{"compound": "Ca2AlF8", "space_group": "C2/m", "method": "mBEEF", "D(E) averaged from about 0.4 eV below to about 0.4 eV above EF [states/eV per atom]": 1.099}